Simulation summary

At the transition-state theory on optB88-vdW//r²SCAN+rVV10 (no better than guessing on published processes) level, the initial uptake of bis(ethylcyclopentadienyl)ruthenium after the inhibitor dichlorodimethylsilane (100 Pa; a layer with a one-molecule gap in each cell wherever it stays) on bare TiN(100) compared with a-Si3N4 terminated by 4.3 NH2 and 4.3 NH groups per nm² (P_prec = 10 Pa) (remark: r2SCAN+rVV10 missed its lab check on sticking probabilities; first steps on ideal surfaces, not a film's selectivity; one patch of a glass that a learned potential made; the slab has a lower form; this approach missed its lab check on selectivity; uptake on TiN(100) may be too high) shows a log10 of the uptake rate on TiN(100) over that on Si3N4 (150 °C) of 22.7.